Computed values

With HSE06-D3(BJ)//r2SCAN+rVV10 with a ωB97M-V cluster correction, we obtain for the etch step (*O)3Si(OSi(CH3)3) + HF(g) → (*O)3SiF + Si(CH3)3(OH)(g) (HF replacing OSi(CH3)3) on amorphous SiO2 carrying 2.1 O-bound trimethylsilyl groups and 2.1 OH on each square nanometer (Si site with initial Si-O bond lengths of 1.59, 1.61, 1.65 and 1.65 Å, cleavage of the 1.59 Å bond, 1.45 nm² surface cell) (remark: r2SCAN+rVV10 missed its lab check on barriers; one patch of a glass that a learned potential made; one site of one small amorphous model) an activation energy Ea with respect to the adsorbed reactant state of 1.17 eV, an E(TS) − E(separated reactants) of 0.75 eV and a ΔE‡_rev (adsorbed products → TS) of 1.12 eV.
With r2SCAN+rVV10, we obtain for the reaction Si-H* + Ru(PhEt)(Et-chd) → Si-Ru(Et-chd)(PhEt·H)* (Ru(PhEt)(Et-chd) = (1-ethyl-1,4-cyclohexadiene)(ethylbenzene)ruthenium) on silicon (100) surface, 2×1 dimer reconstruction, with one hydrogen atom on each dimer atom (surface cell area 1.18 nm²) (remark: this method missed its lab check on barriers; a higher saddle may lie on the way; a lower path may exist; crowded by its periodic images) a reaction barrier from the adsorbed state of 1.15 eV and an apparent barrier (transition state vs. separated reactants) of 0.51 eV.
Calculations on the etch step (*Ge)(*GeCl)(*Si)SiCl → the surface without it + SiCl2(g) (SiCl2 leaving, with its neighbour's Cl) on Si0.5Ge0.5(100)-(2×1), with one Cl on each dimer atom (1.22 nm² cell) with HSE06-D3(BJ)//r2SCAN+rVV10 (remark: r2SCAN+rVV10 missed its lab check on barriers; a lower path may exist; for the first to leave a perfect terrace; one random arrangement of the alloy; the products lie above the transition state; the saddle covers only part of the step) yield an activation energy of 3.32 eV.
Calculations on the reaction Si2H6(g) → Si2H5* + H* (dissociative adsorption; Si2H5 goes to the Ge rest atom and H to the Ge adatom) at an adatom and the nearest rest atom (bare Ge and bare Ge) on clean Ge(111)-2×2 with adatoms (1.66 nm² cell) with RPBE//r2SCAN+rVV10 (remark: r2SCAN+rVV10 missed its lab check on barriers; a lower path may exist) yield an energy barrier measured from the adsorbed state of 0.85 eV, an apparent activation energy (TS relative to the separated reactants) of 1.05 eV, an activation energy of the reverse reaction of 1.25 eV and an Ea,overall (largest energy increase from any state to a later one) of 1.05 eV.
Calculations on the etch step *In + *PH + HF(g) + HF(g) → *In-F + *PH-H + HF(g) (HF splitting its H-F bond over In and PH, with a second HF as the proton's relay) on InP(100)-(2×2), ending in P dimers with one H each (1.39 nm² supercell) with rev-vdW-DF2//r2SCAN+rVV10 (remark: not checked against measurements) yield an energy barrier from the adsorbed state of 0.74 eV, an energy of the transition state relative to the isolated reactants of -0.18 eV and a reverse barrier from an intermediate of 0.84 eV.
Calculations on the reaction O-H* + AsH3 → O-AsH2* + H2 on amorphous Al2O3 film surface with an areal OH density of 7.2/nm² (surface cell area 1.11 nm²) with optB88-vdW//r2SCAN+rVV10 (remark: r2SCAN+rVV10 missed its lab check on barriers; a lower path may exist; one patch of a glass that a learned potential made; the slab has a lower form) yield a reaction barrier from the adsorbed state of 1.82 eV and an apparent barrier (transition state vs. separated reactants) of 1.39 eV.
Calculations on the reaction O-H* + ZrCp(NMe2)3 → O-Zr(C5H5)(NMe2)2* + HNMe2 (first ligand exchange) on OH-covered a-HfO2 with 6.7 OH nm⁻² (1.19 nm² supercell) with r2SCAN+rVV10 (remark: this method missed its lab check on barriers; a barrierless path may exist; one patch of a glass that a learned potential made) yield an energy barrier measured from the adsorbed state of 0.10 eV and an apparent activation energy (TS relative to the separated reactants) of -1.53 eV.
With ωB97M-V//r2SCAN+rVV10, we obtain for the reaction Hf-N-H* + Si2Cl6 → Hf-N-Si(SiCl3)Cl2* + HCl (next cycle's ligand exchange; following N-H* + HfCl4 → N-HfCl3* + HCl and then N-HfCl3* + NH3 → N-HfCl2(NH2)* + HCl and then N-HfCl2(NH2)* + NH3 → N-HfCl(NH2)2* + HCl and then N-HfCl(NH2)2* + NH3 → N-Hf(NH2)3* + HCl; the grafted Hf is bonded to one N and two NH2 of the surface; SiCl3 = trichlorosilyl) on β-Si3N4(0001) with 6.0 surface NH2 and 6.0 surface NH species per square nanometre (1.50 nm² supercell) (remark: r2SCAN+rVV10 missed its lab check on barriers; a higher saddle may lie on the way; a lower path may exist) an energy barrier measured from the adsorbed state of 0.57 eV, an apparent activation energy (TS relative to the separated reactants) of -1.37 eV, a reverse barrier from an intermediate of 0.10 eV and an effective energy barrier including the desorption step (largest climb from any state to any later state) of 1.20 eV.
Calculations on the reaction C5H5* → C5H4* + H* (ligand's decomposition on a metal; following CpH → C5H5* + H) on unpassivated Mo(110) surface (1.12 nm² supercell) with rev-vdW-DF2//r2SCAN+rVV10 yield an activation energy of 0.87 eV and an activation energy of the reverse reaction of 0.86 eV.
Calculations on the reaction MoOF4 → MoOF3* + F* on pristine (100) surface of TiN (surface cell area 1.16 nm²) with RPBE//r2SCAN+rVV10 (remark: r2SCAN+rVV10 missed its lab check on barriers) yield a reaction barrier from the adsorbed state of 1.05 eV and an apparent barrier (transition state vs. separated reactants) of -1.77 eV.